Simulation summary

DFT-HSE06 gives Al on W's site in a stack of amorphous Al2O3 between W(110) electrodes with 6.2 more O per nm² (in the electrode's outer plane at interface 1, at a site bonded to 2 O + 6 W, 8.8×10¹³ per cm²) (remark: one site in one model; includes a wider rearrangement of the stack; a hybrid's energy for a metal is a doubtful reference; not checked against measurements) a formation energy at the electrode's Fermi level (against fcc Al and bcc W) of -0.83 eV.
DFT-r2SCAN predicts that C interstitial in an Ru(0001)-electroded amorphous HfO$_{2}$ stack (1.0 Å from the outermost atomic plane of the electrode at interface 1, 10.5×10¹³ cm⁻²) (remark: one site in one model; not checked against measurements) has a formation energy at the electrode's Fermi level (against graphite) of 0.10 eV.
LAK gives oxygen vacancy in TiN(001)/a-HfO$_{2}$/TiN(001) stack (+5.2 O/nm²) (5.6 angstrom from the electrode's outer atomic plane at interface no. 2, inside non-crystalline HfO$_{2}$, bonding partners 3 Hf, 8.6×10¹³ per square centimetre) (remark: one site in one model; the defect moves or rebonds away from this site; includes another atom's leaving its site; includes a wider rearrangement of the stack; not checked against measurements) an E$_{form}$ (E$_{F}$ = electrode Fermi level, μ referenced to molecular O$_{2}$) of 1.98 eV, an energy change for transferring the O from this site into the electrode in place of an inner N, which shifts towards or into the interface (negative when favourable) of 2.60 eV and a ΔE(O: this site → nearer interface), negative if favorable of 0.36 eV.
DFT-r2SCAN gives an O vacancy in a stack of amorphous HfO2 between W(110) electrodes (7.4 Å from the electrode's outer plane at interface 1, in the amorphous HfO2, at a site bonded to 3 Hf, 8.8×10¹³ per cm²) (remark: one site in one model; only metastable here; includes a wider rearrangement of the stack; a lone defect's would differ; not checked against measurements) an E$_{form}$ (E$_{F}$ = electrode Fermi level, μ referenced to molecular O$_{2}$) of 5.99 eV, a gettering energy of this site's O into interior interstitial sites of the electrode (negative = favorable) of 6.16 eV and a ΔE(O: this site → nearer interface), negative if favorable of 1.48 eV.